r2SCAN+rVV10 run on densified amorphous SiO2, one triplet O2 molecule, at one cell's lowest site, centred 2.57 Å from the nearest atom of the undisturbed glass, closest contact O to O 2.79 Å, at rest (remark: the glass is a bond-switching model; the search can miss sites where the gas takes an electron or reacts) finished: highest harmonic vibrational wavenumber of the guest in the rigid glass = 1630 cm-1, 2nd highest harmonic frequency of the guest (host atoms fixed) = 170 cm-1, 3rd highest guest harmonic frequency in the frozen-host approximation = 160 cm-1, 4th highest harmonic eigenfrequency of the guest with the glass immobilised = 140 cm-1, 5th highest harmonic eigenfrequency of the guest with the glass immobilised = 120 cm-1, 6th highest harmonic eigenfrequency of the guest with the glass immobilised = 60 cm-1